According to HISS+SOC, a (100) slab of barium thioaluminate (P4/nbm, tetragonal) (15.3 Å thick layer) (remark: doubtful: it includes the strain energy of another functional's geometry) has a surface energy of 0.2 J m⁻².